Simulation summary

Sb$_{4}$Te$_{5}$Se [P1] by PBEsol -> lattice constant a 4.228 Å, lattice constant b 7.324 Å, lattice constant c 10.20 Å
Al$_{3}$As$_{2}$Sb [P3m1] by r2SCAN -> lattice constant a 4.131 Å, lattice constant c 10.14 Å